DFT results

- Cu3S4 (P-4): PBE formation energy -0.10 eV/atom
- Cu4AsTe3 (Cmm2): PBEsol formation energy 0.01 eV/atom
- OsZrP (P-62m): r2SCAN formation energy -1.01 eV/atom
- MnKTe2 (I-4m2): r2SCANh formation energy -0.78 eV/atom
- Ti3Ca5F16 (F222): r2SCAN formation energy -3.85 eV/atom
- Sn2Zn2Ca (I4/mmm): r2SCAN formation energy -0.29 eV/atom
- NiRb2Br6 (P2/m): r2SCAN+rVV10 formation energy -1.11 eV/atom
- WLu2O6 (Aea2): HSE06 formation energy -3.02 eV/atom
- Be3LiNaO4 (P-6m2): r2SCAN+rVV10 formation energy -2.38 eV/atom
- Zn3Ni4B2 (C2/m): r2SCAN formation energy -0.22 eV/atom
- Na2S2O7 (C2): PBEsol formation energy -1.65 eV/atom; vs measured: Na2S2O7 (P-1): formation enthalpy -1925.1 kJ/mol (298 K)
- GaSmSb2 (C2221): r2SCAN formation energy -0.37 eV/atom